{"formula": "TiSnPtS6", "sg": "R3", "case": "-1% biaxial strain in the (0001) plane", "xc": "HSE06+D3", "strain component in the direction normal to (0001) [%]": 0.883}
{"formula": "InGaAl3Sb5", "sg": "Cm", "case": "-0.8% (001) biaxial strain", "xc": "PET-OMat-S+D3(BJ) (machine-learned potential)", "cell volume per atom [Å3/atom]": 29.9}